Computed values

Crystal & Space group & Case & Method & Remark & Result \\
\hline
orthorhombic Si₂ON₂ & Cmc2₁ & Si-site Be & r2SCAN with HSE06 band edges + a polaron self-interaction correction & an unsure finite-size correction; a charge may not be stable; the host's gap may be too narrow; the carriers probably lie mostly on the host's atoms & (-1/-2) level relative to the valence band maximum 2.65 eV; (-1/-2) level's depth below the conduction band minimum 3.97 eV \\
(010)-oriented YF₃ surface & - & reaction Y* + 3 F* + 2 NH3(g) → Y vacancy + YF3(NH3)2(g) at a top Y atom (originally bonded to 8 F), surface area of 1.66 nm² per cell & r2SCAN+rVV10 & not checked against measurements & overall reaction energy per removed atom 4.14 eV \\
the reaction SiH2N(CH3)2* → N(CH3)2* + SiH2* on Si-terminated tetragonal MoSi2(112) & - & - & rev-vdW-DF2 & not checked against measurements & reaction energy at infinite separation of the adsorbed species 0.13 eV \\
electron-impact dissociative attachment of SiHFBr₂ gas forming SiHBr₂ and F⁻ & - & - & PBE0-D3(BJ)//ωB97X-D3(BJ) & not checked against measurements & thermochemical onset at 0 K 3.01 eV \\
SiCl₄ adsorbed on OH-terminated amorphous HfO₂ (6.7 OH nm⁻²) & - & intact molecule, surface coverage 0.84 nm^-2 & RPBE-D3//r2SCAN+rVV10 & not checked against measurements; one small patch, and a learned potential made the glass; at best metastable, as a reacted form is lower in r2SCAN+rVV10 & E_ads (negative for stable adsorption) -0.89 eV \\
the reaction Al(CH2CHCH2)(C2H5)2* → Al(CH2CHCH2)(C2H5)* + C2H5* on Al/Ni-terminated NiAl(110) & - & - & rev-vdW-DF2 & this method missed its lab check & reaction barrier measured from the adsorbed reactant 0.37 eV; transition-state energy referenced to the vapor-phase reactant -1.11 eV \\
clean (1̄11) face of ZrO₂ in the monoclinic phase & - & surface Zr atom (bonded to 6 O, and to C of the adsorbate; 1.5 Å below the adsorbate-free surface's top heavy atom) beside intact adsorbed HfCp(NMe2)3, adsorbed at a surface density of 0.75 × 10¹⁴ per cm² & HSE06 ΔSCF on r2SCAN+rVV10 geometries & its lab check passed, but had no case like this; less sure for a transition metal in a compound & zirconium 3d5/2 core-electron binding energy shift (ΔCEBE) from the same level in the substrate 0.00 eV \\
amorphous Ga2O3 & - & O vacancy holding one H (charge 0; as H on metal; the missing O was bonded to 3 Ga; nearest metals Ga at 1.9 Å, Ga at 2.0 Å, Ga at 2.4 Å, Ga at 3.4 Å and Ga at 3.6 Å) & LAK on r2SCAN geometries & not checked against measurements; a learned potential made the glass; it may ionize in a larger cell; this form is never the stable one in HSE06 & In, Ga and H hyperfine-induced ESR width (SD of the full spectrum about its centre) 189.4 mT; standard deviation σ of the entire In, Ga and H hyperfine pattern in ESR after removing the nucleus with the largest contribution 53.3 mT; participation ratio (PR) of the spin density as a fraction of a roughly 180-atom cell 0.028 \\
cyclo[CCCCHCHCH] ring on Si-terminated WSi₂(112) (tetragonal phase) & - & - & optB88-vdW//rev-vdW-DF2 & the same calculation in rev-vdW-DF2 missed its lab check & formation energy ΔEf with respect to gaseous CH₄ and H₂ 6.57 eV \\
an isolated pair of neutral Ge and Au atoms & - & lowest electronic state found & scalar-relativistic r2SCAN & - & E_HOMO at R = 0.35 Å -3.67 eV; E_HOMO at R = 0.4 Å -4.14 eV; E_HOMO at R = 0.45 Å -4.39 eV; E_HOMO at R = 0.5 Å -4.18 eV; E_HOMO at R = 0.6 Å -4.21 eV; E_HOMO at R = 0.7 Å -4.55 eV \\
sapphire (Al₂O₃) & - & Al-site Fe, spin magnetic moments of 5 and 4 μB in charge states 0 and -1, respectively & r2SCAN meta-GGA & this method missed its lab check & (0/-1) level relative to the valence band maximum 3.72 eV; (0/-1) level's depth below the conduction band minimum 3.43 eV \\
monolayer puckered SnSe (free-standing) containing S_Se & - & - & HSE06 hybrid DFT & a lower bound, as the guest's own compounds aren't counted; not checked against measurements & Sn-rich formation energy for charge state q = 0, with sulfur supplied from α-S -0.79 eV; Se-rich formation energy for charge state q = 0, with sulfur supplied from α-S -0.01 eV \\
reaction ring-C6* → chain-C6* on Al-terminated θ-CuAl2(001) & - & chain-C6: a chain of bare carbon atoms, ring-C6: a ring of bare carbon atoms & RPBE//rev-vdW-DF2 & the surface itself rearranges & reaction barrier measured from the adsorbed reactant 1.23 eV \\
chlorine-covered silicon (001) 2×1 surface & - & reaction Ge2H6(g) + Cl* → GeH3* + GeH3Cl(g) (exchange with a surface group; the two bonds swap partners) at a surface Si atom, A = 2.36 nm² per surface cell & ωB97M-V//r2SCAN+rVV10 & not checked against measurements & pre-reaction adsorption energy, negative when bound -0.27 eV; energy of reaction from isolated reactants to isolated products, at the best site identified 0.05 eV \\
silicon oxycarbide (amorphous, 9 at% C, 0 at% H, model formula Si₄₂C₁₀O₆₄) & - & one Kr atom, passing through a ring of 10 Si, 1 C and 9 O at one periodic cell's bottleneck, centred 2.31 Å from the nearest atom of the undisturbed structure, closest contact 2.62 Å between Kr of the gas and O of the glass & r2SCAN+rVV10 & not checked against measurements; the glass is a bond-switching model & energy barrier for permeation from the gas phase to the highest saddle point on the most favourable path through the glass 1.36 eV; migration barrier from the lowest-energy site to the highest saddle point on the most favorable path through the glass 1.70 eV; zero-point energy correction to the permeation barrier 0.02 eV \\
OH⁻-induced Si–Si cleavage of SiH₂(SiH₃)-SiH₃ in water (cluster model for Si) & - & plus 3 explicit H2O, etchant conc. 1 M, proceeding associatively & r2SCAN-D4/SMD//B3LYP-D4 & this method missed its lab check & ΔG of the reactant complex vs. separated reactants (25 °C) 31.3 kJ mol⁻¹; first transition-state free energy referenced to the reactants at infinite separation (silicon–oxygen bond formation, 25 °C) 48.3 kJ mol⁻¹; Gibbs energy change from the separated reactants to the first intermediate (adduct) at 25 °C 37.5 kJ mol⁻¹; ΔG(TS2, Si–Si cleavage) vs. separated reactants at 25 °C 56.4 kJ mol⁻¹; G(INT2) − G(separated reactants) at 25 °C (bond broken, new group on the center) 39.7 kJ mol⁻¹; G_rel of the product complex (25 °C, reference: infinitely separated reactants) -57.6 kJ mol⁻¹ \\
an isolated pair of neutral Zn and Au atoms & - & lowest electronic state found, head-on collision, by centre-of-mass energy & scalar-relativistic CCSD(T) & not checked against measurements & apsis of the collision at 1 eV 1.932 Å; apsis of the collision at 3 eV 1.816 Å; apsis of the collision at 10 eV 1.621 Å; apsis of the collision at 30 eV 1.401 Å; apsis of the collision at 100 eV 1.141 Å \\
gas-phase insertion Si(CH3)3(N(CH3)2) + SiH2 → CH3N(CH3)Si(CH3)2SiH2CH3 & - & - & transition-state theory with Eckart tunneling on PBE0-D3(BJ)//ωB97X-D3(BJ) & the same calculation in ωB97M-V missed its lab check on rates; may be far slower at low pressure & log10(k∞/cm³ molecule⁻¹ s⁻¹) at 100 °C -16.1; log10(k∞/cm³ molecule⁻¹ s⁻¹) at 200 °C -15.9; log10(k∞/cm³ molecule⁻¹ s⁻¹) at 300 °C -15.7; log10(k∞/cm³ molecule⁻¹ s⁻¹) at 400 °C -15.6 \\
amorphous SiO2 with 4.1 OH per nm² & - & reaction O-H* + MoO2Cl2 → O-MoO2Cl* + HCl at a full inhibitor layer of hexamethyldisilazane (bound by SiMe3(NHSiMe3) + H* → SiC3H9* + SiC3H11N; 2.8 per nm²), less one molecule per cell,, 1.45 nm² cell & HSE06-D3(BJ)//r2SCAN+rVV10 & not checked against measurements; one patch of a glass that a learned potential made; the slab has a lower form & ETS − E(separated reactants) 0.20 eV; activation barrier from the adsorbed state 0.86 eV; energy of the adsorbed products relative to the separated reactants -0.38 eV; overall energy change of reaction from isolated reactants to isolated products 0.02 eV \\
bare Ir(111) surface & - & reaction SiMe3(NMe2) → SiMe3* + NMe2* (SiMe3(NMe2) = (dimethylamino)trimethylsilane), 1.02 nm² surface unit cell, gas-phase pressure of 10 Pa & transition-state theory on rev-vdW-DF2//r2SCAN+rVV10 & this method missed its lab check on sticking probabilities; a structure isn't fully relaxed; with estimated vibrations & log10 of the surface reaction rate constant relative to the adsorbed state, k in s⁻¹, T = 250 °C 2.0 \\
gas-phase dissociative ionization e⁻ + AlMeI → AlMe⁺ + I + 2 e⁻ & - & - & PBE0-D3(BJ)//ωB97X-D3(BJ) & not checked against measurements & thermochemical onset at 0 K 10.00 eV \\
TiO₂ (anatase, 8 f.u.) with Ti partially replaced by 1 Sc and 1 V & - & lowest in energy of the arrangements tried, relaxed to σij = 0, P4̄2m space group & r2SCAN+rVV10 & not checked against measurements & mean Ti–X distance (X = bonded atom) 1.946 Å; Ti effective coordination number 6; mean Sc–X distance (X = bonded atom) 2.063 Å; Sc effective coordination number 6; mean V–X distance (X = bonded atom) 1.856 Å; V effective coordination number 5.6 \\
β-Si3N4(0001) with 6.0 NH2 and 6.0 NH per nm² & - & N atom (in C9H24HfN3; bonded to 2 C and Hf; accepting an H bond from N; one of 3 alike) of the adsorbed product of the step N-H* + Hf(NEtMe)4 → N-Hf(NEtMe)3* + HNEtMe, coverage 0.67 per nm² & HSE06 ΔSCF on r2SCAN+rVV10 geometries & not checked against measurements; the product may have lower forms & N 1s core-level shift relative to N bonded to 2 C and one Hf in gas-phase Hf(NEtMe)4 -1.50 eV \\
O in place of N at the 180° domain wall on (10-10) in wurtzite AlN & - & the zigzag inversion boundary IDB*, at +2% biaxial strain across the polar axis, charge +1, one defect per 93 Å² of wall & HSE06 on r2SCAN+rVV10 geometries & not checked against measurements; uncorrected for its images' field, which can attract the wall & trapping energy of the defect at the domain wall, positive if attractive 0.120 eV; absolute domain-to-domain energy difference of the defect 0.000 eV \\